Computed values

crystal  symmetry  case  method  remark  result
Ba₅P₄  Cmce  (001) facet, 16.7-Å-thick slab  r²SCAN  -  conduction band minimum below the vacuum level 1.09 eV
PuGe₃  Pm3̄m  (111) facet, 7.2-Å-thick slab  PBEsol+D3(BJ)  not the ground state  DOS near E_F (about ±0.2 eV) 1.875 states/eV per atom; spin polarisation in the vicinity of the Fermi level 74.24 %; largest local spin magnetic moment μ_spin 4.760 μB
CdV₂Br₆  -  neutral missing Br atom (Va_Br) (next to 3 V) in a sheet, 27-atom supercell, elemental reference states  r²SCAN  not the ground state  formation enthalpy 3.92 eV
W₃Ti  R3̄m  (0001) facet, 4.6-Å-thick slab  r2SCAN+rVV10+SOC  -  DOS near E_F (about ±0.2 eV) 1.320 states/eV per atom